Compound	Symmetry	System	Method	Remark	Result
rutile titanium dioxide	#136	Ru_Ti defect, charge +2, spin 1, about C2 symmetry, nucleus: Ti with 6 O at 1.83 to 2.12 Å, 3.04 Å from the atom with the most spin, mean of 2 alike	r²SCAN on HSE06 geometries	hardly checked against measurements for such a metal; in a test radical the isotropic part was over 25% off the all-electron value	⁴⁷Ti Fermi contact term a_iso -5.83 MHz; axial component of the ⁴⁷Ti hyperfine tensor, (A∥ − a_iso)/2 -0.78 MHz
periclase (magnesium oxide)	-	Ti_Mg–Na_Mg pair, charge -1, spin 1, about C2v symmetry, nucleus: Ti with 6 O at 2.13 to 2.20 Å, part of the defect and with the most spin	DD-PBE0 on HSE06 geometries	transition-metal guests' couplings missed their lab check; much of the isotropic part may be the PAW potential's error; the orbital term is left out, and may be large	⁴⁷Ti Fermi contact term a_iso 41.1 MHz